Simulation summary

Formula, Symmetry, System, Functional, Remark, Result
Laves phase Ti2Ni3Si, -, (10-12)-oriented surface, r²SCAN, "on (10−12), with the saddle 0.77 eV below the gas", activation barrier E_a for dissociative adsorption of H2O(g) calculated with the r2SCAN functional 0.00 eV
orthorhombic sodium manganese nitride NaMn2N3, No. 36, (001)-oriented surface, r²SCAN, "on the N side of (001), O next to Na, H to N", activation barrier E_a for dissociative adsorption of H2O(g) calculated with the r2SCAN functional 0.54 eV
orthorhombic CuS, -, (001)-oriented surface, r²SCAN, "on the CuS side of (001), O next to Cu, H to S", "activation barrier E_a for dissociative adsorption of H2O(g) calculated with the r2SCAN functional 1.57 eV; E_a(H2O* dissociation, r2SCAN) 1.81 eV; transition-state energy E_TS for dissociative adsorption of H2O (r²SCAN) 1.565 eV; r2SCAN energy of H2O fragments coadsorbed on neighboring sites 1.56 eV"
monoclinic zirconium nitride Zr5N2, No. 15, (112)-oriented surface, r²SCAN, "on (112), with the saddle 0.99 eV below the gas", activation barrier E_a for dissociative adsorption of H2O(g) calculated with the r2SCAN functional 0.00 eV
orthorhombic intermetallic ThNi2In, No. 51, (010)-oriented surface, r²SCAN, "on the ThNi side of (010), with the saddle 0.79 eV below the gas", activation barrier E_a for dissociative adsorption of H2O(g) calculated with the r2SCAN functional 0.00 eV
B2 PdCu, -, (110)-oriented surface, r²SCAN, "on (110), O next to Cu and Pd, H to Pd", "activation barrier E_a for dissociative adsorption of H2O(g) calculated with the r2SCAN functional 0.58 eV; E_a(H2O* dissociation, r2SCAN) 0.93 eV; transition-state energy E_TS for dissociative adsorption of H2O (r²SCAN) 0.58 eV"
monoclinic zirconium nitride Zr4N3, No. 12, (31-1)-oriented surface, r²SCAN, "on (31−1), with the saddle 0.53 eV below the gas", activation barrier E_a for dissociative adsorption of H2O(g) calculated with the r2SCAN functional 0.00 eV
orthorhombic Sc4AsTe3, No. 65, (201)-oriented surface, r²SCAN, "on (201), with the saddle 0.01 eV below the gas", activation barrier E_a for dissociative adsorption of H2O(g) calculated with the r2SCAN functional 0.00 eV